Calculated properties

Q: What does r2SCAN+rVV10 give for RbRuOF4 in C2/m?
A: The formation energy is -2.23 eV/atom.

Q: What does DFT (r2SCAN) give for V2FeC2 in Cmcm?
A: The formation energy is -0.28 eV/atom.

Q: What does DFT (r2SCAN) give for Sr2Be3O5 in P321?
A: The formation energy is -2.97 eV/atom.

Task: estimate the DFT (PBE) result for CsBaIr in Pnma.
Answer: formation energy 0.25 eV/atom

Task: estimate the hybrid DFT (HSE06) result for CsK2Lu3O6 in P-3m1.
Answer: formation energy -2.76 eV/atom

Q: What does r2SCAN+rVV10 give for Co5Se4I2 in P-4m2?
A: The formation energy is -0.19 eV/atom.

Task: estimate the DFT (r2SCAN) result for LiBS2 in Pna21.
Answer: formation energy -0.90 eV/atom

Q: What does DFT (r2SCAN) give for Tb2Rh3Cu in R-3m?
A: The formation energy is -0.69 eV/atom.

Task: estimate the r2SCANh result for MgZn3S4 in I-42m.
Answer: formation energy -1.18 eV/atom

Q: What does DFT (PBEsol) give for V4WO13 in Pmm2?
A: The formation energy is -2.28 eV/atom.

Task: estimate the r2SCAN+U result for SrCoMnThO6 in P-1.
Answer: formation energy -2.78 eV/atom

Q: What does r2SCAN+rVV10 give for BiIn2Te2 in P-3m1?
A: The formation energy is -0.33 eV/atom.